Formula, System, Functional, "r_min(N–In), charge state q = 0 [angstrom]", N dopant offset from the lattice site at q = 0 [angstrom], "r_min(N–In), charge state q = -1 [angstrom]", N dopant offset from the lattice site at q = -1 [angstrom]
gamma-indium monoselenide, "N substitutional on Se (N(Se)), on the 3a site with 3 In neighbours at a mean 2.65 Å", DD-RSH-CAM, 2.15, 0.73, 2.09, 0.50